Relaxed structures from a DFT study of Au on Ga's site in GaP (F-43m)

They can include metastable forms, forms that only their symmetry keeps from distorting, and reference structures, such as a clean host or a free molecule. Many lattices were held, and may come from another functional. Learned potentials proposed many of the starting structures, and made any amorphous part.

A supercell with the defect (1 Au, 107 Ga and 108 P atoms, charge -2), relaxed in r2SCAN:
216
Lattice="0 0 16.3558 0 16.3559 0 -16.3559 0 0" pbc="T T T"
Ga -10.907 0.002 -0.001
Ga -5.455 0.003 0.003
Ga -8.175 2.723 0.003
Ga -13.634 8.181 0.003
Ga -16.353 10.901 0.003
Ga -10.902 10.902 0
Ga -13.632 13.632 -0.001
Ga -8.176 13.628 0
P -1.367 4.093 1.344
P -4.086 6.812 1.345
P -4.09 1.344 1.382
P -14.997 1.367 1.359
P -9.545 1.361 1.365
P -12.269 4.089 1.362
P -6.835 4.088 1.383
P -14.974 6.816 1.382
P -9.539 6.816 1.362
P -12.263 9.543 1.365
P -6.811 9.537 1.36
P -1.362 9.561 1.383
P -14.991 12.271 1.365
P -9.54 12.266 1.364
P -4.09 12.265 1.362
P -12.268 14.994 1.364
P -6.818 14.989 1.365
P -1.363 14.995 1.362
Ga -13.635 0.005 2.721
Ga -8.178 0 2.726
Ga -10.906 2.727 2.724
Ga -5.455 2.723 2.723
Ga -0.013 2.739 2.711
Ga -8.186 5.447 2.734
Ga -13.623 5.458 2.733
Ga -2.726 5.452 2.708
Ga -16.353 8.181 2.722
Ga -10.902 8.178 2.724
Ga -5.439 8.165 2.712
Ga -13.63 10.904 2.726
Ga -8.173 10.899 2.721
Ga -2.721 10.912 2.734
Ga -10.904 13.63 2.724
Ga -5.452 13.628 2.724
Ga -0.001 13.633 2.724
Ga -2.732 16.349 2.733
P -12.268 1.362 4.087
P -6.818 1.361 4.093
P -1.363 1.364 4.086
P -14.994 4.089 4.086
P -9.548 4.086 4.096
P -4.089 4.089 4.085
P -12.26 6.818 4.096
P -6.814 6.816 4.088
P -1.364 6.815 4.085
P -14.991 9.543 4.092
P -9.539 9.542 4.088
P -4.09 9.54 4.088
P -12.266 12.267 4.09
P -6.816 12.265 4.088
P -1.36 12.274 4.096
P -14.992 14.994 4.087
P -9.542 14.992 4.09
P -4.092 14.986 4.096
Ga -0.001 0.002 5.449
Ga -13.632 2.727 5.449
Ga -10.904 0.002 5.452
Ga -5.452 0.002 5.454
Ga -8.176 2.726 5.454
Ga -2.726 2.728 5.452
Ga -10.904 5.453 5.452
Ga -5.449 5.452 5.452
Ga -0.002 5.452 5.452
Ga -13.632 8.178 5.454
Ga -8.176 8.178 5.451
Ga -2.726 8.175 5.452
Ga -10.904 10.902 5.452
Ga -5.452 10.902 5.451
Ga 0 10.902 5.454
Ga -13.631 13.63 5.452
Ga -8.176 13.63 5.452
Ga -2.727 13.63 5.452
P -14.991 1.361 6.811
P -9.54 1.362 6.816
P -4.09 1.364 6.816
P -12.26 4.086 6.807
P -6.814 4.088 6.817
P -1.363 4.089 6.818
P -14.994 6.816 6.816
P -9.547 6.817 6.808
P -4.088 6.814 6.819
P -12.268 9.542 6.816
P -6.816 9.542 6.812
P -1.362 9.54 6.817
P -14.992 12.266 6.816
P -9.541 12.267 6.815
P -4.091 12.273 6.808
P -12.266 14.992 6.814
P -6.816 14.994 6.817
P -1.36 14.986 6.808
Ga -13.63 0 8.178
Ga -8.173 0.004 8.183
Ga -16.353 2.723 8.181
Ga -10.902 2.726 8.18
Ga -5.439 2.738 8.192
Ga -13.622 5.447 8.17
Ga -8.185 5.457 8.171
Ga -2.725 5.452 8.196
Ga -10.905 8.178 8.18
Ga -5.454 8.18 8.182
Ga -0.012 8.165 8.193
Ga -13.634 10.899 8.183
Ga -8.177 10.903 8.179
Ga -2.731 10.911 8.171
Ga -10.904 13.63 8.179
Ga -5.452 13.631 8.18
Ga 0 13.628 8.18
Ga -2.721 16.348 8.17
P -1.362 1.343 9.521
P -12.263 1.361 9.538
P -6.811 1.366 9.544
P -14.973 4.088 9.521
P -9.539 4.088 9.542
P -12.268 6.816 9.542
P -6.833 6.814 9.522
P -14.996 9.537 9.545
P -9.543 9.542 9.539
P -4.088 9.559 9.522
P -12.268 12.265 9.54
P -6.816 12.269 9.539
P -1.362 12.265 9.542
P -14.991 14.989 9.538
P -9.539 14.994 9.54
P -4.09 14.994 9.542
P -4.085 4.092 9.559
P -1.366 6.811 9.559
Ga -16.353 0.004 10.901
Ga -10.902 0.002 10.904
Ga -5.439 0.014 10.916
Ga -13.634 2.723 10.901
Ga -8.164 2.738 10.917
Ga -2.68 2.737 10.916
Ga -0.011 5.406 10.916
Ga -10.904 5.452 10.906
Ga -5.439 5.496 10.916
Ga -13.644 8.165 10.917
Ga -8.174 8.18 10.902
Ga -2.77 8.166 10.916
Ga -10.905 10.902 10.904
Ga -5.454 10.9 10.902
Ga -0.012 10.89 10.917
Ga -13.632 13.628 10.904
Ga -8.176 13.631 10.904
Ga -2.726 13.629 10.906
P -1.343 4.069 12.246
P -4.111 6.837 12.245
P -14.974 1.344 12.266
P -9.539 1.364 12.266
P -4.086 1.381 12.27
P -12.271 4.089 12.267
P -6.797 4.092 12.271
P -15.011 6.812 12.27
P -9.537 6.814 12.268
P -12.268 9.54 12.266
P -1.366 9.523 12.271
P -6.834 9.559 12.268
P -14.994 12.265 12.266
P -9.547 12.273 12.264
P -4.088 12.263 12.268
P -12.26 14.986 12.264
P -6.814 14.994 12.266
P -1.364 14.996 12.267
Ga -2.726 0.018 13.629
Ga -10.904 2.728 13.63
Ga -0.013 2.739 13.584
Ga -13.648 5.452 13.629
Ga -8.16 5.451 13.63
Au -2.731 5.456 13.627
Ga -10.904 8.175 13.63
Ga -5.44 8.166 13.586
Ga -13.622 10.912 13.634
Ga -8.185 10.911 13.624
Ga -2.726 10.886 13.63
Ga -10.904 13.63 13.628
Ga -5.449 13.629 13.63
Ga -0.003 13.63 13.63
Ga -13.623 16.349 13.623
Ga -8.186 16.348 13.634
Ga -5.44 2.737 13.676
Ga -0.011 8.166 13.676
P -6.835 1.343 14.994
P -12.269 1.364 14.993
P -1.367 1.382 14.988
P -15.012 4.093 14.988
P -9.538 4.089 14.992
P -4.111 4.068 15.014
P -12.27 6.815 14.992
P -6.797 6.811 14.99
P -1.342 6.837 15.013
P -9.539 9.54 14.994
P -4.085 9.523 14.99
P -14.973 9.561 14.993
P -12.26 12.274 14.995
P -6.814 12.265 14.994
P -1.363 12.264 14.992
P -14.994 14.995 14.993
P -9.548 14.986 14.995
P -4.089 14.996 14.992
Ga -0.013 0.015 16.342
Ga -13.645 2.739 16.342
Ga -2.772 2.739 16.343
Ga -5.441 5.406 16.345
Ga -0.013 5.498 16.343
Ga -8.164 8.165 16.343
Ga -2.68 8.166 16.345
Ga -5.439 10.89 16.343
Ga -10.904 5.452 16.353
Ga -2.726 13.63 16.353
